First-principles data

compound, case, functional, remark, result
(101) facet of SiO₂ in the α-cristobalite phase capped with 4.9 OCH₃ per nm², "O atom (in HO2; bonded to O, and to C of the surface) of reacted O2 (turned into HO2 (with H from the slab, on C)), surface coverage 0.61 nm⁻²", r²SCAN ΔSCF on r²SCAN+rVV10 geometries, "not checked against measurements; other products may be lower; less sure, as electrons probably drifted into a level that the hole pulls down", O 1s binding energy shift relative to O bonded to 2 H in gas-phase H₂O -1.14 eV; screening contribution to the O 1s binding energy shift with respect to O bound to 2 H atoms in gaseous H₂O -2.51 eV
amorphous In-Ga oxide (In:Ga = 1:1), "O atom (neighbours In at 2.04 Å (which has 5 O), In at 2.06 Å (6 O), In at 2.10 Å (5 O); 2.69 Å from the defect) at an O vacancy (charge 0; the missing O was bonded to 3 In and 1 Ga; nearest metals In at 1.7 Å, Ga at 1.8 Å, In at 2.2 Å, In at 2.6 Å and Ga at 3.0 Å)", r²SCAN ΔSCF, not checked against measurements; a learned potential made the glass, O 1s core-level shift (CLS) from the mean O binding energy in the pristine film -0.61 eV
monoclinic ZrO2(010) between TiN(001) electrodes, O atom (bonded to 2 Zr at 1.92 to 2.07 Å and 1 Ti at 2.07 Å; 3.3 Å from the defect's centre; 2.0 Å into the monoclinic ZrO2(010) from the electrode's outer plane) at Cl on O's site (2.3 Å into the monoclinic ZrO2(010) from the electrode's outer plane) in a stack, PBEsol ΔSCF on r²SCAN geometries, "atoms' shifts narrowly missed their lab check; one small model of the interface; the stack has a lower, rebuilt form; includes a wider rearrangement of the stack; the stack's own moments are left out", "ΔBE (O 1s, same atom, with defect minus without) 0.61 eV; initial-state component of the O 1s CLS vs. the same atom in the defect-free cell 0.51 eV; screening part of the defect-induced O 1s core-level shift (same atom, with vs. without the defect) 0.10 eV"
clean Pt(111), "O atom (in Cl3MoO; bonded to Mo) of the adsorbed product of the step MoOCl4 → MoOCl3* + Cl*, surface coverage 0.94 nm⁻²", RPBE ΔSCF on r²SCAN+rVV10 geometries, not checked against measurements; the program warned about the relaxation's electronic state; the product may have lower forms, "BE(O 1s) + Φ(adsorbate-free surface) − BE(O 1s, O bonded to Mo in MoOCl₄ gas) -3.21 eV"
(0001) face of beta-Si₃N₄ bearing 6.0 NH₂ and 6.0 NH species per square nanometre, "O atom (in C5CrO5; bonded to C; 2.4 Å above the adsorbate-free surface's top heavy atom; one of 4 alike) of the adsorbed product of the step Cr(CO)6 → Cr(CO)5* + CO, surface coverage 0.67 nm⁻²", HSE06 ΔSCF on r²SCAN+rVV10 geometries, "not checked against measurements; the product may have lower forms; less sure, as electrons probably drifted into a level that the hole pulls down", O 1s binding energy shift relative to O bonded to C in gas-phase Cr(CO)₆ -2.60 eV
TaN(001)/amorphous Al₂O₃/TaN(001), O atom (bonded to 3 Al at 1.74 to 1.79 Å; 4.7 Å into the amorphous Al2O3 from the electrode's outer plane) in a stack, r²SCAN ΔSCF, "atoms' shifts narrowly missed their lab check; one small model of the interface; the stack has a lower, rebuilt form; the shift's zero is unsure by a few tenths of an eV", O 1s peak shift toward higher binding energy from the average position in a-Al₂O₃ at 3 to 5.5 Å from the metal surface 0.37 eV
TiN(001)/HfO₂(010)/TiN(001) heterostructure with HfO₂ in the monoclinic phase, O atom (bonded to 1 Mg at 2.05 Å and 3 Hf at 2.11 to 2.19 Å; bonded to the added Mg; 4.3 Å into the monoclinic HfO2(010) from the electrode's outer plane) at Mg on Hf's site (3.2 Å into the monoclinic HfO2(010) from the electrode's outer plane) in a stack, LAK ΔSCF on r²SCAN geometries, "atoms' shifts narrowly missed their lab check; one small model of the interface; the stack has a lower, rebuilt form; the shift's zero is unsure by a few tenths of an eV", O 1s core-level shift relative to the mean binding energy 3 to 5.5 Å from the metal in defect-free monoclinic HfO₂(010) -0.01 eV
W(110)/m-HfO₂(010)/W(110) stack with 5.6 extra O atoms per nm², O atom (bonded to 2 Hf at 2.05 to 2.17 Å and 2 W at 2.08 to 2.34 Å; 2.4 Å from the defect's centre; 1.8 Å into the monoclinic HfO2(010) from the electrode's outer plane) at interstitial H (1.3 Å outside the electrode's outer plane) in a stack, r²SCAN ΔSCF, atoms' shifts narrowly missed their lab check; one small model of the interface; the shift's zero is unsure by a few tenths of an eV, O 1s core-level shift relative to the mean binding energy 3 to 5.5 Å from the metal in defect-free monoclinic HfO₂(010) 0.01 eV
surface-hydroxylated m-ZrO₂(-111) (4.5 OH_br/nm²), "O atom (bonded to C and Si, and to Zr of the surface; accepting an H bond from O) of intact adsorbed SiMe3(OEt), surface coverage 0.75 nm⁻²", PBEsol ΔSCF on r²SCAN+rVV10 geometries, not checked against measurements; a bond of the surface opens, core-level O 1s binding-energy shift (relative to O bonded to C and Si in gaseous SiMe3(OEt)) 0.29 eV
"(1-102) face of alpha-phase Al₂O₃, hydroxylated to 4.1 terminally bound and 4.1 bridge-bonded OH per nm²", "O atom (in C5H7O2; bonded to C, and to Al of the surface; accepting an H bond from O; O-C 1.28 Å, O-surface Al 1.99 Å) of reacted acetylacetone (enol) (split into C5H7O2 (on Al) and H (on O)), surface coverage 0.82 nm⁻²", HSE06 ΔSCF on r²SCAN+rVV10 geometries, not checked against measurements; other products may be lower, shift in oxygen 1s binding energy from that of oxygen bonded to carbon in acetylacetone vapor 0.05 eV
HfO₂/GaN(0001) stack, O atom (bonded to 1 N at 1.48 Å and 2 Hf at 2.35 to 2.40 Å; 1.5 Å from the defect's centre; 0.4 Å into the amorphous HfO2 from the interface at the N face (000-1) of GaN) at an N dangling bond (backed by three Ga) (charge +1; 0.9 Å into the GaN from the interface at the N face (000-1) of GaN) in a stack, r²SCAN ΔSCF on HSE06 geometries, atoms' shifts narrowly missed their lab check; one small model of the interface; the defect has rebonded away from its first site, ΔBE(O 1s) vs. the interior mean of defect-free amorphous HfO₂ 1.29 eV
amorphous ternary oxide containing gallium and zinc in a mole ratio of 1 to 1, "O atom (of a hydroxyl; neighbours Ga at 1.98 Å (which has 5 O), Zn at 2.08 Å (5 O), Zn at 2.25 Å (5 O); H at 0.983 Å; 0.98 Å from the defect) at interstitial H (charge +1; as a hydroxyl; nearest metals Zn at 2.5 Å, Ga at 2.5 Å, Zn at 2.5 Å, Zn at 2.6 Å and Ga at 2.8 Å)", r²SCAN ΔSCF, "a learned potential made the glass; includes a lasting rearrangement of the glass; without the cell's charged background, about 0.2 eV higher per unit of positive charge", O 1s core-level shift (CLS) from the mean O binding energy in the pristine film 1.41 eV
hydroxylated h-La₂O₃(0001) with 10.0 OH nm⁻², "surface O atom (bonded to H and 3 La, and to Hf of the adsorbate; donating an H bond to N; 0.2 Å below the adsorbate-free surface's top heavy atom) beside the adsorbed product of the step O-Hf(NEtMe)3* + H2O → O-Hf(NEtMe)2(OH)* + HNEtMe (earlier: Hf(NEtMe)4 binds at O-H and loses NEtMe as HNEtMe), surface coverage 0.83 nm⁻²", r²SCAN ΔSCF on r²SCAN+rVV10 geometries, "its lab check passed, but had no case like this; one of several forms of this termination; the surface is metastable, as it has a lower form; the substrate's O line converged slowly; the product may have lower forms; a little less sure, as it converged slowly", oxygen 1s core-electron binding energy shift (ΔCEBE) from the same level in the substrate 1.85 eV; O 1s core-level shift from the substrate line (final-state part only) 1.01 eV
amorphous ternary oxide containing gallium and zinc in a mole ratio of 5 to 1, "O atom (neighbours Ga at 1.84 Å (which has 4 O), Ga at 1.88 Å (5 O), Ga at 1.93 Å (5 O)), defect-free, melt-quenched sample 8", HSE06 ΔSCF on r²SCAN geometries, not checked against measurements; a learned potential made the glass, O 1s core-level shift (CLS) from the mean O binding energy in the pristine film -0.21 eV
amorphous In-Ga-Zn-O (In:Ga:Zn = 5:1:3), "random atom, non-defective", HSE06 ΔSCF on r²SCAN geometries, not checked against measurements; a learned potential made the glass, "highest O 1s core-level shift among 48 sites, relative to the mean O 1s binding energy of the defect-free film 0.81 eV; 1σ scatter in ΔEB(O 1s) over 48 sites 0.36 eV; mean O 1s binding-energy shift of the 6 sites coordinated by 2 In and 1 Ga, referenced to the mean for O in the defect-free film 0.14 eV; mean O 1s binding-energy shift of the 5 sites coordinated by 2 In and 1 Zn, referenced to the mean for O in the defect-free film -0.52 eV; mean O 1s binding-energy shift of the 10 sites coordinated by 2 In and 2 Zn, referenced to the mean for O in the defect-free film 0.03 eV"
amorphous ZrO2 on amorphous Al2O3, O atom (bonded to 3 Zr at 2.01 to 2.19 Å; 2.5 Å from the defect's centre; 0.7 Å into the amorphous ZrO2 from the interface) at an O vacancy (charge 0; 1.9 Å into the amorphous ZrO2 from the interface) in a stack, HSE06 ΔSCF, atoms' shifts narrowly missed their lab check; one small model of the interface, ΔBE(O 1s) vs. the interior mean of defect-free amorphous ZrO₂ -0.02 eV
amorphous HfO2 on amorphous Al2O3, O atom (bonded to 4 Hf at 2.06 to 2.51 Å; 2.6 Å from the defect's centre; 4.3 Å into the amorphous HfO2 from the interface) at an O vacancy (charge -2; spin moment 2 μB; 5.1 Å into the amorphous HfO2 from the interface) in a stack, HSE06 ΔSCF, atoms' shifts narrowly missed their lab check; one small model of the interface; the mean of any spin-split line; includes a wider rearrangement of the stack, "ΔBE (O 1s, same atom, with defect minus without) -0.37 eV"
amorphous HfO2 on amorphous InGa3Zn2O8, "O atom (bonded to 1 H at 0.97 Å, 1 Ga at 1.95 Å, 1 Hf at 2.25 Å and 1 In at 2.29 Å; bonded to the added H; 2.0 Å into the amorphous InGa3Zn2O8 from the interface) at a Ga vacancy with added 3 H (charge 0; 2.5 Å into the amorphous InGa3Zn2O8 from the interface) in a stack", HSE06 ΔSCF, atoms' shifts narrowly missed their lab check; one small model of the interface, ΔBE(O 1s) vs. the interior mean of defect-free amorphous InGa₃Zn₂O₈ 1.13 eV
amorphous In-Ga-Zn-O (In:Ga:Zn = 1:2:1), O atom (of those within 4 Å) whose 1s level changes most at an O vacancy (charge 0), LAK ΔSCF on r²SCAN geometries, not checked against measurements; a learned potential made the glass; some sites include a lasting rearrangement of the glass, "mean O 1s core-level binding-energy shift over 32 sites (relative to the O mean in the defect-free film) -0.13 eV; O 1s core-level binding energy shift relative to the O average in the defect-free film (minimum over 32 sites) -1.15 eV; highest O 1s core-level shift among 32 sites, relative to the mean O 1s binding energy of the defect-free film 0.66 eV; 1σ scatter in ΔEB(O 1s) over 32 sites 0.48 eV; mean O 1s binding-energy shift of the 7 sites coordinated by 2 Ga and 1 Zn, referenced to the mean for O in the defect-free film 0.13 eV; mean O 1s binding-energy shift of the 3 sites coordinated by 2 In and 1 Ga, referenced to the mean for O in the defect-free film -0.39 eV"
HfO₂/SiO₂ bilayer on (001) silicon, O atom (bonded to 2 Si at 1.66 to 1.67 Å with an angle of 166°; 5.5 Å from the defect's centre; 2.8 Å into the amorphous SiO2 from the Si/SiO2 interface at the channel's lower face) at an O vacancy (charge 0; 2.6 Å into the amorphous SiO2 from the SiO2/HfO2 interface nearest the channel's lower face) in a stack, HSE06 ΔSCF, atoms' shifts narrowly missed their lab check; one small model of the interface, "ΔBE (O 1s, same atom, with defect minus without) -0.03 eV"
bilayer of a-SiO₂ on top of a-InGaZnO₄, O atom (bonded to 1 Si at 1.63 Å and 2 In at 2.19 to 2.44 Å; 3.4 Å from the defect's centre; 1.8 Å into the amorphous InGaZnO4 from the interface) at an O vacancy with added N (charge -1; 1.3 Å into the amorphous InGaZnO4 from the interface) in a stack, r²SCAN ΔSCF on HSE06 geometries, atoms' shifts narrowly missed their lab check; one small model of the interface, ΔBE(O 1s) vs. the interior mean of defect-free amorphous InGaZnO₄ -0.69 eV
nitrided SiO2 on 4H-SiC(11-20), O atom (bonded to 2 Si at 1.64 Å with an angle of 123°; 5.3 Å from the defect's centre; 3.8 Å into the amorphous SiO2 from the interface) at interstitial H (charge +1; at the interface) in a stack, PBEsol ΔSCF on HSE06 geometries, atoms' shifts narrowly missed their lab check; one small model of the interface, ΔBE(O 1s) vs. the interior mean of defect-free amorphous SiO₂ 0.45 eV; initial-state contribution to the O 1s core-level shift relative to the mean line position inside defect-free amorphous SiO₂ 0.47 eV; final-state relaxation component of the oxygen 1s photoemission shift from the average line inside the amorphous SiO₂ before the defect is introduced -0.02 eV
amorphous In-Ga-Zn oxide (In:Ga:Zn = 1:1:4), "O atom (neighbours Zn at 1.96 Å (which has 4 O), Zn at 1.99 Å (3 O), In at 2.11 Å (5 O), In at 2.46 Å (6 O); 3.05 Å from the defect) at interstitial H (charge -1; as H on metal; nearest metals Zn at 1.6 Å, Zn at 1.7 Å, Ga at 3.0 Å, Ga at 3.1 Å and Zn at 3.6 Å)", LAK ΔSCF on r²SCAN geometries, "not checked against measurements; a learned potential made the glass; usually not the lowest form at this charge; without the cell's charged background, about 0.2 eV higher per unit of positive charge", O 1s core-level shift (CLS) from the mean O binding energy in the pristine film -0.28 eV
amorphous InGaZnO4 (cooled at 270 K/ps), "O atom (neighbours Ga at 1.85 Å (which has 2 O), Ga at 1.92 Å (5 O), In at 2.16 Å (6 O); 2.54 Å from the defect) at an O vacancy with one H 2.7 Å away (charge -1; as H on metal; the missing O was bonded to 1 In, 1 Ga and 1 Zn; the metals nearest to the vacant site are In at 1.3 Å, Ga at 1.6 Å, Zn at 2.7 Å, In at 3.1 Å and Ga at 3.4 Å)", LAK ΔSCF on r²SCAN geometries, "not checked against measurements; a learned potential made the glass; metals trap two of the electrons, and in HSE06 such forms are almost never as stable as charge +1; without the cell's charged background, about 0.2 eV higher per unit of positive charge", O 1s core-level shift (CLS) from the mean O binding energy in the pristine film 0.02 eV